DFT results

CaSn<sub>x</sub>Ru<sub>1−x</sub>O<sub>3</sub> (x = 0.75) (Pnma), random mixed crystal by DFT-r2SCAN -> average magnitude of the local Ru spin moment (atomic spheres) 1.14 Bohr magnetons
(010) BiCd<sub>2</sub>O<sub>6</sub>As surface (Cmc2<sub>1</sub>), outermost layer 2 O, subsurface OAs, from the bulk band edges by DFT-r2SCAN -> CBM depth below vacuum 4.33 eV
(010) Cu<sub>2</sub>Rb<sub>3</sub>Cl<sub>7</sub> surface (Ccce), outermost layer Cl, subsurface Rb by r2SCAN+rVV10 -> shift of the outer Cl atoms toward the vacuum, relative to the slab midplane 0.00 Å
(10-11) BaGe<sub>7</sub>P<sub>12</sub> surface (R-3), outermost layer Ba, subsurface Ge, from the bulk band edges by DFT-r2SCAN -> CBM depth below vacuum 2.24 eV